First-principles data

According to r²SCAN+rVV10, a shorted metal-ferroelectric-metal structure of Pca2_1 Hf0.5Zr0.5O2(001) with Ti-terminated TiN(111) as top and bottom electrodes (8 cation planes thick, ordered alloy, rock-salt TiN strained to fit the film, abrupt single-domain model, polarization counted from cubic fluorite, with 1 O removed for each outermost cation at its top interface) (remark: not checked against measurements) has a top-electrode voltage at which both polarization states are equally stable (to first order) of 0.03 V.